{"formula": "(0001)-oriented β-Si3N4 with surface concentrations of 6.0 × 10¹⁴ NH2/cm² and 6.0 × 10¹⁴ NH/cm²", "case": "N atom (in F5H5HfN3W; bonded to 3 H and Hf; donating an H bond to F, donating an H bond to N) of the adsorbed product of the step Hf-N-H* + WF6 → Hf-N-WF5* + HF (earlier: HfCl4 binds at N-H and loses Cl as HCl, then NH3 replaces the grafted group's Cl with NH2, releasing HCl (three times)), areal coverage of 0.67 per square nanometer", "xc": "PBEsol ΔSCF on r2SCAN+rVV10 geometries", "remark": "its lab check passed, but had no case like this; the product may have lower forms", "N 1s core-electron binding energy (CEBE) from the adsorbate-free substrate's vacuum level on a scale anchored to one measured line [eV]": 403.83, "N 1s binding energy shift relative to the substrate peak [eV]": 3.28}
{"formula": "a-HfO2 functionalized with OH at 6.7 groups/nm²", "case": "N atom (in C8H25HfN4; bonded to 2 C and Hf, and to Hf of the surface) of reacted Hf(NMe2)4 (turned into C8H25HfN4 (with H from the slab, on Hf and O)), areal coverage of 0.84 per square nanometer", "xc": "PBEsol ΔSCF on r2SCAN+rVV10 geometries", "remark": "its lab check passed, but had no case like this; one small patch, and a learned potential made the glass; other products may be lower", "N 1s core-electron binding energy (CEBE) from the adsorbate-free substrate's vacuum level on a scale anchored to one measured line [eV]": 402.54}